DFT results

Task: estimate the rev-vdW-DF2 result for CH$_2$CCHCHCHCHCHCH(ads) → CHCHCHCHCHCHCCH(ads) + H(ads) on Al-terminated θ-phase CuAl$_2$(001) (remark: this method missed its lab check).
Answer: activation barrier relative to the adsorbed reactant 1.78 eV

Q: What does optB88-vdW//rev-vdW-DF2 give for the elementary step Al(CH3CH(CH2)CH3)Cl2* ⟶ AlCl2* + CH3CH(CH2)CH3* on Al/Ni-terminated NiAl(110) (remark: the same calculation in rev-vdW-DF2 missed its lab check)?
A: The activation barrier relative to the adsorbed reactant is 0.75 eV and the apparent activation energy relative to the gas-phase reactant is -1.11 eV.

Task: estimate the RPBE//rev-vdW-DF2 result for the reaction W(N(CH3)2)* → W(CH3NCH2)* + H* on Si-terminated tetragonal WSi2(112) (remark: the barrier may be too low, as DFT didn't follow the whole path).
Answer: activation barrier relative to the adsorbed reactant 0.97 eV

Q: What does RPBE//rev-vdW-DF2 give for decomposition of adsorbed Rh(C$_2$H$_4$)$_2$ to adsorbed Rh(C$_2$H$_4$) and adsorbed C$_2$H$_4$ on Al/Rh-terminated RhAl(110)?
A: The activation barrier relative to the adsorbed reactant is 1.03 eV.